First-principles data

DFT (PBE) predicts that orthorhombic Ca2GeSi2Zn [Pmm2, #25] has a mean density of states in a window of roughly ±0.4 eV centred on EF of 0.339 states/eV per atom.

r2SCAN+D3(BJ) predicts that MgSnAs2 [R3m] (remark: doubtful) has a mean density of states in a window of roughly ±0.4 eV centred on EF of 0.061 states/eV per atom.

GFN1-xTB (tight binding) predicts that Ti6SeS5 [P-6m2] has a mean density of states in a window of roughly ±0.4 eV centred on EF of 2.921 states/eV per atom.

DFT (PBEsol) gives cubic NiPt15 [Im-3m, #229] a mean density of states in a window of roughly ±0.4 eV centred on EF of 1.595 states/eV per atom.

DFT (PBEsol) gives the Pb_Ta defect (next to 4 Mo and 4 W) in tetragonal Mo2Ta2W [I4mm, #107] (25% Pb-doped) a mean density of states in a window of roughly ±0.4 eV centred on EF of 0.766 states/eV per atom.

r2SCAN meta-GGA predicts that the neutral Pt_Si defect in orthorhombic GePd2Pt2Si [Pmmm, #47] (24-site supercell) has a mean density of states in a window of roughly ±0.4 eV centred on EF of 0.371 states/eV per atom.

SCAN predicts that PtTe [R-3m] (under +1% of biaxial strain in the (0001) plane) has a mean density of states in a window of roughly ±0.4 eV centred on EF of 0.447 states/eV per atom.

SCAN predicts that the P_B defect in hexagonal rhenium diboride (25% P-doped) has a mean density of states in a window of roughly ±0.4 eV centred on EF of 0.305 states/eV per atom.

DFT (PBEsol) predicts that Ni6CuIn3Au2 [Pmm2] has a mean density of states in a window of roughly ±0.4 eV centred on EF of 0.681 states/eV per atom.

DFT-LDA predicts that the Pb_In defect (site 5 of 6) in monoclinic Al2AsIn6N7 [Cm, #8] (1 in every 12 substituted) has a mean density of states in a window of roughly ±0.4 eV centred on EF of 0.121 states/eV per atom.

rev-vdW-DF2 gives the neutral B_i defect in trigonal GeSn [P-3m1, #164] (36-site supercell) a mean density of states in a window of roughly ±0.4 eV centred on EF of 0.449 states/eV per atom.

DFT-LDA gives trigonal Hf3Se4Te2 [P-3m1, #164] a mean density of states in a window of roughly ±0.4 eV centred on EF of 0.204 states/eV per atom.

DFT (PBEsol) gives the Ag_Cu defect (site 1 of 3) in triclinic AlCu [P-1, #2] (6.67% Ag-doped) a mean density of states in a window of roughly ±0.4 eV centred on EF of 0.197 states/eV per atom.

BLYP predicts that hexagonal Al3N8V3 [P-6, #174] (remark: doubtful) has a mean density of states in a window of roughly ±0.4 eV centred on EF of 0.163 states/eV per atom.

r2SCAN meta-GGA predicts that zeta′-Au5Sn (remark: doubtful) has a mean density of states in a window of roughly ±0.4 eV centred on EF of 0.249 states/eV per atom.

r2SCAN meta-GGA predicts that hexagonal Ag3Au3Sn2 [P-6m2, #187] (remark: doubtful) has a mean density of states in a window of roughly ±0.4 eV centred on EF of 0.254 states/eV per atom.

rev-vdW-DF2 predicts that a neutral Te interstitial in TaMoSe2Te2 [P-6m2] (24-atom cell) (remark: doubtful: the cells may differ in a second way, such as a distortion that only some of them made, so their differences needn't come from the stated change) has a mean density of states in a window of roughly ±0.4 eV centred on EF of 0.382 states/eV per atom.

r2SCAN meta-GGA predicts that monoclinic C6GePbSi6Sn2 [Pm, #6] has a mean density of states in a window of roughly ±0.4 eV centred on EF of 0.143 states/eV per atom.

TPSS predicts that the Sc_Ca defect in hexagonal CaGeHgSb2 [P-6m2, #187] (12.5% Sc-doped) (remark: doubtful: the cells may differ in a second way, such as a distortion that only some of them made, so their differences needn't come from the stated change) has a mean density of states in a window of roughly ±0.4 eV centred on EF of 0.424 states/eV per atom.

DFT (PBE) predicts that HfZr3NbN5 [Cm] has a mean density of states in a window of roughly ±0.4 eV centred on EF of 0.326 states/eV per atom.

AM05 predicts that orthorhombic Ge3Pd2Pt4 [Amm2, #38] has a mean density of states in a window of roughly ±0.4 eV centred on EF of 0.228 states/eV per atom.

DFT (PBEsol) gives Re2MoO9 [Cmmm] a mean density of states in a window of roughly ±0.4 eV centred on EF of 0.301 states/eV per atom.

DFT (PBEsol) gives the neutral Vac_Te defect in orthorhombic BeCGeTe [I212121, #24] (+3% biaxial epitaxial strain on (010) (ordered-phase indexing), 32-atom simulation cell) (remark: doubtful: the average over energy may be far from the value at the Fermi level itself, and can even change the other way) a mean density of states in a window of roughly ±0.4 eV centred on EF of 0.234 states/eV per atom.

PW91 predicts that the Si_Ge defect in orthorhombic palladium monogermanide (25% Si-doped) has a mean density of states in a window of roughly ±0.4 eV centred on EF of 0.295 states/eV per atom.

DFT (PBE) gives trigonal CMo2N3Ta2 [P3m1, #156] a mean density of states in a window of roughly ±0.4 eV centred on EF of 0.317 states/eV per atom.

DFT (PBEsol) gives Mo substituting for W in WB4 [Immm] (under +1.5% of biaxial strain in the (001) plane, 1 in 6) a mean density of states in a window of roughly ±0.4 eV centred on EF of 0.106 states/eV per atom.

DFT (PBE) gives the Cd_Li defect in tetragonal FeLiP [P4/nmm, #129] (12.5% Cd-doped) a mean density of states in a window of roughly ±0.4 eV centred on EF of 0.456 states/eV per atom.

DFT-LDA predicts that the neutral Vac_N defect (next to 4 Sc and 2 Ti) in orthorhombic N2ScTi [Pmmn, #59] (32-site supercell) has a mean density of states in a window of roughly ±0.4 eV centred on EF of 0.316 states/eV per atom.

DFT (PBE) predicts that tetragonal Ge2MoSi2W [P4mm, #99] has a mean density of states in a window of roughly ±0.4 eV centred on EF of 0.188 states/eV per atom.

r2SCAN+rVV10 predicts that Nb4S3Se5 [P3m1] (remark: doubtful) has a mean density of states in a window of roughly ±0.4 eV centred on EF of 0.689 states/eV per atom.

SCAN gives the Sb_Te defect (site 1 of 4) in monoclinic MoTe4W [P21/m, #11] (12.5% Sb-doped) a mean density of states in a window of roughly ±0.4 eV centred on EF of 0.295 states/eV per atom.

PBE+D3(BJ) gives monoclinic S3SeTaW [C2/m, #12] (remark: doubtful) a mean density of states in a window of roughly ±0.4 eV centred on EF of 0.439 states/eV per atom.